| compound | space group | case | method | calculated lowest direct bandgap [eV] | lab value |
|---|---|---|---|---|---|
| CsAuBr2I | I4/mmm, No. 139 | - | SCAN | 0.961 | - |
| BiSF | P3m1, No. 156 | - | HSE06+D3(BJ) | 2.214 | - |
| SbAs7O12 | P1 | - | DD-r2SCANH | 4.532 | - |
| Sc2Se3 | Fddd, No. 70 | - | HSE12s | 1.586 | band gap = 2.13 eV |
| B6P5As | Cm | +1.12% shear strain between [001] and [010] | mBJ | 2.072 | - |
| Ge2Sn2S5Se3 | P3m1 | at 2 GPa | HSE12 | 1.645 | - |
| SO3 | P-421c, No. 114 | - | HSE06+D3(BJ) | 7.590 | - |
| Bi2GeO5 | Cmc21 | +1.5% biaxial strain in the (001) plane | HSE06 | 3.857 | Bi2GeO5 (orthorhombic, Cmc21): optical gap = 3.35 eV (powder, nanostructure, from absorption edge near 370 nm, nanosheet microflowers, UV-vis diffuse reflectance) |